Computed values

crystal	space group	theory	result	experiment
OsPS	P21/c	DFT (r2SCAN)	calculated density 9.12 g/cc; E$_{coh}$ per atom 5.46 eV atom⁻¹	density 9.24 g/cm³ (arsenopyrite type, 298 K, X-ray density)
Cs$_{2}$SbICl$_{6}$	Fm$\bar{3}$m	r2SCAN+rVV10	calculated density 3.29 g/cc; energy above the convex hull of competing phases 126 meV per atom; E$_{coh}$ per atom 2.77 eV atom⁻¹	-